DFT results

When Ba2Ir2S3O (Pm) is calculated with r²SCAN, the density of states within about 0.4 eV of the Fermi level is 0.404 states/eV per atom.
When substitutional Pt on the Pd site (site 1 of 3) in Pd<sub>4</sub>NiCuSn<sub>2</sub> (Pmmm) (dopant: Pt, 6.25%) is calculated with rVV10, the density of states within about 0.4 eV of the Fermi level is 0.398 states/eV per atom.
When MgHf3N (R-3m) is calculated with r²SCAN, the density of states within about 0.4 eV of the Fermi level is 0.505 states/eV per atom.
We ran r²SCAN on substitutional Nb on the Zr site (14-fold site) in Zr<sub>6</sub>Ru<sub>5</sub>Pd (C2/m) (1 out of 12) and found that its density of states within about 0.4 eV of the Fermi level is 0.546 states/eV per atom.